GGA-PBE run on hexagonal Hf₂N₂S [No. 194], (112̄0) facet, thickness t = 7.2 Å finished: electron affinity = 4.42 eV
GGA-PBE run on orthorhombic B₃N₂P [No. 44], (100) facet, thickness t = 8.3 Å finished: electron affinity = 4.30 eV
GGA-PBE run on wurtzite AlAs, (112̄0) facet, thickness t = 8.1 Å finished: electron affinity = 3.77 eV [measured: AlAs (F-43m): electron affinity = 3.5 eV (300 K)]
LAK run on monoclinic HgZn₃S₄ [No. 8], (010) facet, thickness t = 7.7 Å finished: electron affinity = 3.74 eV
vdW-DF2 run on trigonal InGaN₂ [No. 156], (112̄0) facet, thickness t = 10.1 Å finished: electron affinity = 4.90 eV
HSE run on rhombohedral YLuSe₂F₂ [No. 166], (112̄0) facet, thickness t = 6.1 Å finished: electron affinity = 2.51 eV
PBE0@PBE run on orthorhombic SnSi₂Ge₃ [No. 44], (010) facet, 18.2 Å layer with hydrogen surface passivation finished: electron affinity = 3.06 eV
HSE06@PBE run on rhombohedral LiAuF₆ [No. 148], (101̄0) facet, thickness t = 5.8 Å finished: electron affinity = 6.90 eV
optB88-vdW run on 1T-PtSe2 [P-3m1], sheet, 1 layer finished: electron affinity = 4.61 eV
GGA-PBEsol run on monoclinic SnGe₂Te₃ [No. 8], (010) facet, thickness t = 8.5 Å finished: electron affinity = 4.05 eV
HSE run on ferroelectric LiTaO₃, (112̄0) facet, thickness t = 10.4 Å finished: electron affinity = 2.88 eV
PBE+D3 run on Ga4AlP5 [I-4], (100) surface, 17.4 Å film finished: electron affinity = 3.31 eV